First-principles data

| Compound | System | Functional | Mean travel of the anions relative to the cations [Å] | Effective charge of an anion over its travel [e] |
|---|---|---|---|---|
| Pca2₁ ZrO₂ with 6.25% Ba on cation sites, compensated by vacancies on 3.12% of O sites | uniform cation-plane-crossing switching path through Pbcm (oxygen crosses), (111) film, ε_biax = -2%, one quasirandom Zr₃₀Ba₂O₆₂ cell | r2SCAN+rVV10 | 0.605 | -2.04 |
| polar orthorhombic (Pca21) Hf0.25Zr0.75O2 with Ti on 6.25% of the cation sites | stress-free, one quasi-random Zr23Hf7Ti2O64 cell, uniform polarization reversal with oxygen crossing the cation planes, through Pbcm | r2SCAN+rVV10 | 0.704 | -2.03 |
| wurtzite ZnO with 8.33% of the anions replaced by S | stress-free Zn₄₈O₄₄S₄ supercell, coherent polarization reversal via the layered hexagonal structure | r2SCAN+rVV10 | 1.279 | -1.98 |
| polar orthorhombic (Pca21) Hf0.5Zr0.5O2 with Zn on 3.12% of the cation sites and compensating vacancies on 1.56% of the O sites | (001) film at -2% biaxial strain, one quasi-random Zr16Hf15ZnO63 cell, uniform polarization reversal through the tetragonal structure | r2SCAN+rVV10 | 0.567 | -2.03 |